Calculated properties

Compound & Space group & Method & Result \\
\hline
monoclinic La2Rh3Cu7 & P2/m & r2SCAN & electron occupation of the 3d subshell per copper atom 9.7; Cu 3d-band center vs. EF (occupied states) -3.02 eV \\
monoclinic Lu3CmS6 & P2_1/m & r2SCAN & electron occupation of the 3p subshell per sulfur atom 4.7; occupied S 3p band centre relative to the VBM -2.40 eV \\
orthorhombic Sc5AsSe4 & Immm & r2SCAN & electron occupation of the 3d subshell per scandium atom 1.9; Sc 3d-band center vs. EF (occupied states) -3.31 eV; electron occupation of the 4s subshell per arsenic atom 1.6; As 4s-band center vs. EF (occupied states) -11.83 eV; electron occupation of the 4p subshell per arsenic atom 4.1; As 4p-band center vs. EF (occupied states) -3.60 eV \\
cubic Ba2PtTiO6 & Fm-3m & r2SCAN & electron occupation of the 5p subshell per barium atom 5.9; occupied Ba 5p band centre relative to the VBM -10.73 eV; electron occupation of the 5d subshell per platinum atom 7.6; occupied Pt 5d band centre relative to the VBM -4.09 eV; electron occupation of the 3d subshell per titanium atom 2.1; occupied Ti 3d band centre relative to the VBM -3.75 eV \\
triclinic C11H8BrNO3 & P-1 & r2SCAN+rVV10 & electron occupation of the 2p subshell per nitrogen atom 3.5; occupied N 2p band centre relative to the VBM -3.10 eV; electron occupation of the 4p subshell per bromine atom 5.1; occupied Br 4p band centre relative to the VBM -1.64 eV \\
rhombohedral La6NiRhIr2 & R3 & r2SCAN & electron occupation of the 5d subshell per lanthanum atom 2.1; La 5d-band center vs. EF (occupied states) -2.18 eV; electron occupation of the 4f subshell per lanthanum atom 0.2; La 4f-band center vs. EF (occupied states) -2.12 eV; electron occupation of the 3d subshell per nickel atom 8.9; Ni 3d-band center vs. EF (occupied states) -1.98 eV \\
C18H15NO4 & P-1 & r2SCAN+rVV10 & electron occupation of the 2p subshell per nitrogen atom 3.6; occupied N 2p band centre relative to the VBM -6.04 eV \\
orthorhombic Hf2AlSi3 & Amm2 & r2SCAN & electron occupation of the 5d subshell per hafnium atom 3.4; Hf 5d-band center vs. EF (occupied states) -2.77 eV; electron occupation of the 3p subshell per aluminum atom 2.1; Al 3p-band center vs. EF (occupied states) -3.95 eV; electron occupation of the 3p subshell per silicon atom 2.8; Si 3p-band center vs. EF (occupied states) -3.73 eV \\
Nb3Ir2Se10 & P-1 & r2SCAN+rVV10 & electron occupation of the 5d subshell per iridium atom 7.6; Ir 5d-band center vs. EF (occupied states) -3.31 eV; electron occupation of the 4d subshell per niobium atom 4.0; electron occupation of the 4p subshell per selenium atom 4.3; Se 4p-band center vs. EF (occupied states) -3.31 eV \\
BaAg2SnSb2 & P-3m1 & r2SCAN+rVV10 & electron occupation of the 5p subshell per barium atom 6.0; Ba 5p-band center vs. EF (occupied states) -13.87 eV; electron occupation of the 4d subshell per silver atom 9.8; Ag 4d-band center vs. EF (occupied states) -4.96 eV; electron occupation of the 5s subshell per tin atom 1.9; Sn 5s-band center vs. EF (occupied states) -6.36 eV \\
Y3CoIn & P-1 & r2SCAN & electron occupation of the 5p subshell per indium atom 2.5; In 5p-band center vs. EF (occupied states) -1.81 eV \\
tetragonal Ba2Pd4ZnSn3 & P-4m2 & r2SCAN & electron occupation of the 5p subshell per barium atom 6.0; Ba 5p-band center vs. EF (occupied states) -13.47 eV; electron occupation of the 4d subshell per palladium atom 9.4; Pd 4d-band center vs. EF (occupied states) -3.06 eV; electron occupation of the 3d subshell per zinc atom 10; Zn 3d-band center vs. EF (occupied states) -7.25 eV \\
RbCd2InBr6 & C2/c & r2SCAN+rVV10 & electron occupation of the 4p subshell per rubidium atom 6.0; occupied Rb 4p band centre relative to the VBM -10.30 eV; electron occupation of the 4d subshell per cadmium atom 10; occupied Cd 4d band centre relative to the VBM -8.28 eV; electron occupation of the 5s subshell per indium atom 1.9; occupied In 5s band centre relative to the VBM -2.34 eV \\
monoclinic C10H21ClN2O & P2_1 & r2SCAN+rVV10 & electron occupation of the 2p subshell per nitrogen atom 3.3; occupied N 2p band centre relative to the VBM -6.50 eV; electron occupation of the 3p subshell per chlorine atom 5.7; occupied Cl 3p band centre relative to the VBM -0.96 eV \\
tetragonal MnGeO4 & I4_1md & r2SCAN+U & electron occupation of the 2p subshell per oxygen atom 5.0; occupied O 2p band centre relative to the VBM -3.39 eV \\
tetragonal VW3Cr4 & P4/mmm & r2SCAN & electron occupation of the 3d subshell per vanadium atom 3.8; V 3d-band center vs. EF (occupied states) -1.65 eV; electron occupation of the 5d subshell per tungsten atom 4.9; W 5d-band center vs. EF (occupied states) -2.95 eV; electron occupation of the 3d subshell per chromium atom 5.2; Cr 3d-band center vs. EF (occupied states) -2.04 eV \\
K2MnU2Te6 & C2/m & r2SCAN+rVV10 & electron occupation of the 3p subshell per potassium atom 6.0; K 3p-band center vs. EF (occupied states) -14.41 eV; electron occupation of the 3d subshell per manganese atom 5.4; Mn 3d-band center vs. EF (occupied states) -3.56 eV; electron occupation of the 6d subshell per uranium atom 2.4; electron occupation of the 5f subshell per uranium atom 2.9 \\
hexagonal Zr3Pd2PtIn3 & P-62m & r2SCAN & electron occupation of the 5s subshell per indium atom 1.1; In 5s-band center vs. EF (occupied states) -6.38 eV; electron occupation of the 5p subshell per indium atom 2.4; In 5p-band center vs. EF (occupied states) -2.95 eV \\
monoclinic K2PdF4 & C2/m & r2SCAN & electron occupation of the 3p subshell per potassium atom 6.0; occupied K 3p band centre relative to the VBM -11.47 eV; electron occupation of the 4d subshell per palladium atom 8.4; occupied Pd 4d band centre relative to the VBM -1.06 eV; electron occupation of the 2p subshell per fluorine atom 5.7; occupied F 2p band centre relative to the VBM -3.46 eV \\
hexagonal SrMg2Cu9 & P6_3/mmc & r2SCAN & electron occupation of the 3d subshell per copper atom 9.8; Cu 3d-band center vs. EF (occupied states) -3.17 eV \\
triclinic Yb8Tl3 & P-1 & r2SCAN & electron occupation of the 5d subshell per ytterbium atom 1.5; Yb 5d-band center vs. EF (occupied states) -2.12 eV; electron occupation of the 4f subshell per ytterbium atom 13.8; Yb 4f-band center vs. EF (occupied states) -0.32 eV; electron occupation of the 6s subshell per thallium atom 1.1; Tl 6s-band center vs. EF (occupied states) -7.06 eV \\
rhombohedral LaScCu2 & R-3m & r2SCAN & electron occupation of the 3d subshell per copper atom 9.7; Cu 3d-band center vs. EF (occupied states) -3.39 eV \\
BaPdAuGe2 & P4/nmm & r2SCAN & electron occupation of the 5p subshell per barium atom 6.0; Ba 5p-band center vs. EF (occupied states) -13.19 eV; electron occupation of the 4d subshell per palladium atom 9.3; Pd 4d-band center vs. EF (occupied states) -3.34 eV; electron occupation of the 5d subshell per gold atom 9.6; Au 5d-band center vs. EF (occupied states) -4.76 eV \\
orthorhombic RhGaGe & Ima2 & r2SCAN & electron occupation of the 4d subshell per rhodium atom 8.4; Rh 4d-band center vs. EF (occupied states) -3.00 eV; electron occupation of the 4s subshell per gallium atom 1.2; Ga 4s-band center vs. EF (occupied states) -6.26 eV; electron occupation of the 4p subshell per gallium atom 1.9; Ga 4p-band center vs. EF (occupied states) -4.22 eV \\
CaNiSi2O6 clinopyroxene & - & r2SCAN+U & electron occupation of the 3d subshell per nickel atom 8.2; occupied Ni 3d band centre relative to the VBM -2.02 eV; electron occupation of the 3p subshell per silicon atom 0.9; occupied Si 3p band centre relative to the VBM -4.95 eV; electron occupation of the 2p subshell per oxygen atom 5.2; occupied O 2p band centre relative to the VBM -3.18 eV \\
tetragonal Ag2TiF6 & P4_2/mnm & r2SCAN & electron occupation of the 4d subshell per silver atom 9.9; occupied Ag 4d band centre relative to the VBM -0.69 eV; electron occupation of the 3d subshell per titanium atom 1.7; occupied Ti 3d band centre relative to the VBM -5.28 eV; electron occupation of the 2p subshell per fluorine atom 5.6; occupied F 2p band centre relative to the VBM -4.19 eV \\
monoclinic La2PdCu2 & C2/m & r2SCAN & electron occupation of the 5d subshell per lanthanum atom 2.2; La 5d-band center vs. EF (occupied states) -2.09 eV; electron occupation of the 4f subshell per lanthanum atom 0.2; La 4f-band center vs. EF (occupied states) -2.06 eV; electron occupation of the 4d subshell per palladium atom 9.3; Pd 4d-band center vs. EF (occupied states) -3.46 eV \\
Ag2Ga2TeS3 & C2 & r2SCAN & electron occupation of the 4d subshell per silver atom 9.9; occupied Ag 4d band centre relative to the VBM -3.16 eV; electron occupation of the 4s subshell per gallium atom 1.0; occupied Ga 4s band centre relative to the VBM -7.76 eV; electron occupation of the 4p subshell per gallium atom 1.7; electron occupation of the 5s subshell per tellurium atom 1.7 \\
orthorhombic LaRhSi & Pnma & r2SCAN & electron occupation of the 3p subshell per silicon atom 2.7; Si 3p-band center vs. EF (occupied states) -3.12 eV \\
K3Cu2CoF9 & P4/mmm & r2SCAN+U & electron occupation of the 3p subshell per potassium atom 6.0; occupied K 3p band centre relative to the VBM -11.73 eV; electron occupation of the 3d subshell per copper atom 9.1; occupied Cu 3d band centre relative to the VBM -3.84 eV; electron occupation of the 3d subshell per cobalt atom 7.1; occupied Co 3d band centre relative to the VBM -2.60 eV \\
CaLaCu2Si2 & P-3m1 & r2SCAN & electron occupation of the 5d subshell per lanthanum atom 2.1; La 5d-band center vs. EF (occupied states) -2.34 eV; electron occupation of the 4f subshell per lanthanum atom 0.2; La 4f-band center vs. EF (occupied states) -1.42 eV; electron occupation of the 3d subshell per copper atom 9.7; Cu 3d-band center vs. EF (occupied states) -3.16 eV \\
BaLaCu2Si2 & P-3m1 & r2SCAN & electron occupation of the 5p subshell per barium atom 6.0; Ba 5p-band center vs. EF (occupied states) -13.48 eV; electron occupation of the 5d subshell per lanthanum atom 2.1; La 5d-band center vs. EF (occupied states) -2.34 eV; electron occupation of the 4f subshell per lanthanum atom 0.2; La 4f-band center vs. EF (occupied states) -1.42 eV \\